We ran r²SCAN+rVV10 on a surface Ga atom (bonded to 5 O; 2.1 Å below the adsorbate-free surface's top heavy atom) beside intact adsorbed InCl3 on amorphous InGaZnO₄ surface with OH at an areal density of 6.9 nm⁻² (adsorbed at an areal density of 0.86/nm²) (remark: one small patch, and a learned potential made the glass; the surface is metastable, as it has a lower form; partly dissociated, with a bond stretched by over 18%; a bond of the surface opens) and found that its shortest bond length Ga-O is 1.83 Å and its longest bond length Ga-O is 2.27 Å.